First-principles data

crystal  symmetry  system  theory  remark  mean electronic relative permittivity  long-wavelength refractive index (mean over directions)  measured
alpha-PbO2-type SnO2  Pbcn  (010)-plane biaxial strain: +2%, cell clamped out of plane  DFT (PBEsol)  doubtful  5.287  2.299  unstrained SnO2 (rutile, P42/mnm): electronic permittivity = 4 (directional average); unstrained SnO2 (tetragonal, P42/mnm): refractive index = 1.997 (293 K)